{"formula": "TiCoGa2", "sg": "Cmcm, No. 63", "case": "(001)-oriented surface, 6.2 Å slab", "xc": "DFT-PBEsol", "E_surf [J m⁻²]": 2.01}
{"formula": "AlB2As3", "sg": "I-4m2", "case": "(100) surface, 5.3 Å film", "xc": "DFT-r2SCAN", "E_surf [J m⁻²]": 1.12}
{"formula": "TiNb2Ru3", "sg": "P-3m1, No. 164", "case": "(11-20)-oriented surface, 6.6 Å slab", "xc": "DFT-PBEsol", "E_surf [J m⁻²]": 2.31}
{"formula": "Ni4ZnO5", "sg": "Immm, No. 71", "case": "(001)-oriented surface, 21.9 Å slab", "xc": "vdW-DF", "remark": "not the ground state; doubtful: it includes the strain energy of another functional's geometry", "E_surf [J m⁻²]": 1.27}
{"formula": "InAl2P2As", "sg": "P6_3mc, No. 186", "case": "(10-10)-oriented surface, 10.4 Å slab", "xc": "LAK", "remark": "doubtful: it includes the strain energy of another functional's geometry", "E_surf [J m⁻²]": 0.65}
{"formula": "Ti2IrSi2", "sg": "C2/m", "case": "(010) surface, 3.9 Å film", "xc": "DFT-r2SCAN", "E_surf [J m⁻²]": 2.30}
{"formula": "HoFe2B2", "sg": "I4/mmm, No. 139", "case": "(100)-oriented surface, 3.6 Å slab", "xc": "PBEsol+SOC", "E_surf [J m⁻²]": 2.42}
{"formula": "Sr3IrN3", "sg": "P6_3/m, No. 176", "case": "(0001)-oriented surface, 7.9 Å slab", "xc": "DFT-PBEsol", "E_surf [J m⁻²]": 0.69}